crystal & symmetry & case & functional & remark & result \\
\hline
MgCd$_3$S$_2$Se$_2$ & Cm & - & PW91 & - & harmonic mean of the directional hole effective masses 0.304 m_e \\
CsKGe2Br6 & Pm & -1% uniaxial strain along [100] & rev-vdW-DF2 & doubtful & harmonic mean of the directional hole effective masses 2.442 m_e \\
Zn4Ta2O9 & P-3c1 & -0.5% biaxial strain in the (0001) plane & DFT (r2SCAN) & - & harmonic mean of the directional hole effective masses 1.475 m_e; E$_{strained}$ − E$_{unstrained}$ 0.596 meV per atom; average in-plane stress (tensile positive) -1.768 GPa \\
PbZnSSe & P3m1 & - & vdW-DF2 & - & harmonic mean of the directional hole effective masses 0.675 m_e \\
tetragonal cesium lead iodide & - & on the lattice of CsSnI3 & DFT-PBEsol & - & harmonic mean of the directional hole effective masses 0.165 m_e \\
W$_3$MoTe$_8$ & P-6m2 & +3% biaxial strain in the (0001) plane & DFT (LDA) & - & harmonic mean of the directional hole effective masses 1.016 m_e \\
CuTaO$_3$ & Cmcm & - & DFT-PBE & doubtful & harmonic mean of the directional hole effective masses 1.533 m_e \\
GaAl$_2$PAs$_2$ & Imm2 & - & TPSS & - & harmonic mean of the directional hole effective masses 0.237 m_e \\
cubic SrTiO3 & Pm-3m & at 5 GPa & rev-vdW-DF2 & doubtful & harmonic mean of the directional hole effective masses 1.111 m_e \\
LaTaO4 & P2/c & -1% uniaxial strain along [001] & r2SCAN+rVV10 & - & harmonic mean of the directional hole effective masses 1.839 m_e; E$_{strained}$ − E$_{unstrained}$ 0.816 meV per atom; uniaxial stress (tension positive) -1.887 GPa \\
Mg$_6$GeZnSe$_8$ & C2/m & - & DFT-PBE & - & harmonic mean of the directional hole effective masses 0.667 m_e \\
GaAlO$_3$ & R3c & -3% biaxial strain in the (0001) plane, other dimensions held & DFT-PBE & - & harmonic mean of the directional hole effective masses 1.398 m_e; E$_{strained}$ − E$_{unstrained}$ 32.69 meV per atom \\
TaNbSb2O10 & Pm & - & DFT (r2SCAN) & - & harmonic mean of the directional hole effective masses 1.764 m_e \\
Li$_2$MnV$_3$O$_8$ & R3m & at 4 GPa & PW91 & - & harmonic mean of the directional hole effective masses 2.178 m_e; maximum local spin moment 4.212 Bohr magnetons \\
Cd$_2$ZnO$_3$ & Imm2 & - & DFT (r2SCAN) & doubtful: the gap is so narrow that the bands may be inverted & harmonic mean of the directional hole effective masses 0.174 m_e \\
HScO$_2$ & Pa-3 & on the lattice of HInO2 & DFT-PBE & - & harmonic mean of the directional hole effective masses 1.003 m_e \\